First-principles data

We ran revTPSS on niobium(IV) oxide (NbO2) (#12) (remark: doubtful: it includes the strain energy of another functional's geometry) and found that its ΔEf is -2.48 eV atom⁻¹. When NbO2 (I41/a) is measured, the formation enthalpy is -796.2 kJ/mol (298 K).
We ran MACE-MPA-0 (machine-learned potential) on gamma-molybdenum monocarbide (#187) and found that its ΔEf is -0.08 eV atom⁻¹. In experiments on it, the formation enthalpy is -8.4 kJ/mol, or -0.0435 eV/atom (simple hexagonal, 298 K).
When ordered CuCl0.8Br0.2 (#139) is calculated with PBE+D3(BJ) (remark: doubtful: it includes the strain energy of another functional's geometry), the ΔEf is -0.25 eV atom⁻¹.
We ran DFT-PBE on SnGeSi2O8 (#65) and found that its ΔEf is -1.98 eV atom⁻¹.
When nickel monosilicide (NiSi) (#194) (starting prototype: wurtzite) is calculated with DFT-r2SCAN (remark: doubtful: it includes the strain energy of another functional's geometry), the ΔEf is 0.04 eV atom⁻¹. In the lab, NiSi (Pnma) shows a formation enthalpy of -20.6 kcal/mol, or -0.447 eV/atom (298 K).
When Ca2ZnGe3H2 (#6) is calculated with PET-OMat-S (machine-learned potential), the ΔEf is -0.36 eV atom⁻¹.
We ran DFT (LDA) on SrPbH4 (P-6m2) and found that its ΔEf is -0.17 eV atom⁻¹.
We ran DFT-PBE on Zr4C3N (#221) (remark: doubtful: it includes the strain energy of another functional's geometry) and found that its ΔEf is -1.17 eV atom⁻¹.
When ZrSi2-type hafnium disilicide is calculated with WC (remark: doubtful: it includes the strain energy of another functional's geometry), the ΔEf is -0.62 eV atom⁻¹.
We ran DFT-PBEsol on ordered PbS0.5Se0.5 (#25) and found that its ΔEf is -0.54 eV atom⁻¹.
When IrPd3Si4 (Pm) is calculated with DFT-PBEsol (remark: doubtful: it includes the strain energy of another functional's geometry), the ΔEf is -0.65 eV atom⁻¹.
When Ge3Si (P3m1) is calculated with MACE-MPA-0 (machine-learned potential), the ΔEf is 0.01 eV atom⁻¹.
When Fe2CoNiB2 (Fmm2) is calculated with DFT (LDA), the ΔEf is -0.35 eV atom⁻¹.
We ran DFT-PBEsol on ordered InAs0.6Sb0.4 (#119) and found that its ΔEf is -0.13 eV atom⁻¹.
We ran DFT-PBE on B4 magnesium selenide and found that its ΔEf is -1.26 eV atom⁻¹. When MgSe (phase not stated) is measured, the formation enthalpy is -65.2 kcal/mol (298 K).
We ran MACE-MPA-0 (machine-learned potential) on Eu6AgIn (#187) and found that its ΔEf is -0.15 eV atom⁻¹.